compound	case	theory	remark	result
CH3Br adsorbed on the Al-terminated (110) surface of γ-TiAl	-	rev-vdW-DF2	this method missed its lab check on binding energies	free energy of adsorption with harmonic vibrational contributions at 200 °C and 10 Pa 0.68 eV; free energy of adsorption with harmonic vibrational contributions at 300 °C and 10 Pa 0.89 eV; free energy of adsorption with harmonic vibrational contributions at 400 °C and 10 Pa 1.09 eV
extra La atom in organosilicate glass (SiCOH) with CH2 as a quarter of its bridges	charge +2, Fermi level at the gap centre, ⟨lowest-energy site⟩ averaged over the simulation cells	PBEsol on r2SCAN geometries	not checked against measurements; the glass is a bond-switching model	incorporation energy with respect to bulk La 1.03 eV; E_sol (ref. free La atom) -3.72 eV